Computed values

At the SevenNet-l3i5 (machine-learned potential) level, Ru₃CoPtNi (space group P4mm, No. 99) shows a bulk modulus B of 233 GPa.